Calculated properties

formula  symmetry  system  theory  result
MgNbZn2(110) slab  P4/mmm, No. 123  6.2 Å thick film  r²SCAN  electron work function 3.92 eV
CsHSe  P21/m  (110) surface, 10.8 Å film  MACE-MPA-0 (machine-learned potential)  specific surface energy 0.10 J/m^2
CaPdAs2  P21/m, No. 11  point defect He_i⁰, supercell of 32 atoms  r²SCAN  density of electronic states g(E) within roughly 0.4 eV on either side of the Fermi level 0.332 states/eV per atom
FeIr2Ni8  C2/m  (110) surface, 3.4 Å film  vdW-DF  electron work function 4.56 eV